Computed values

Q³ α-cristobalite SiO<sub>2</sub>(101) surface (4.9 SiOH nm⁻²), band of the bend of OH bonded to Hf and Si (the lower in wavenumber of 2 such; one mode per cell) at the reacting site before the step Hf-O-H* + GaMe3 → Hf-O-GaMe2* + CH4 (earlier: HfCl4 binds at O-H and loses Cl as HCl, then H2O replaces the grafted group's Cl with OH, releasing HCl (three times)), in-plane cell area of 1.6 nm² by PBEsol (remark: such values missed their lab check in r2SCAN+rVV10; less sure, as it couples to atoms that were held) -> harmonic normal-mode frequency 546 cm-1